{"compound": "CdI2-type VCl2", "space_group": "No. 164", "method": "r²SCAN+U+rVV10", "m* of holes parallel to the (001) plane [mₑ]": 9.0, "effective mass of holes in the c direction [mₑ]": 48}
{"compound": "In4Ga5Sn", "space_group": "No. 129", "method": "r2SCAN meta-GGA", "mean atoms-in-molecules (AIM) basin volume for In [Å3]": 25.2, "mean atoms-in-molecules (AIM) basin volume for Ga [Å3]": 20.1, "mean atoms-in-molecules (AIM) basin volume for Sn [Å3]": 29.2}
{"compound": "yttrium francisite (YCu3O2(SeO3)2Cl)", "method": "HSE06 hybrid DFT", "computed E_g [eV]": 3.36}
{"compound": "InCrF3", "space_group": "P-1", "method": "r²SCAN+U+rVV10", "elastic constant C11 [GPa]": 32.5, "elastic constant C12 [GPa]": 12.2, "elastic constant C13 [GPa]": 16.2, "elastic constant C22 [GPa]": 77.9, "elastic constant C23 [GPa]": 21.7, "elastic constant C33 [GPa]": 44.7}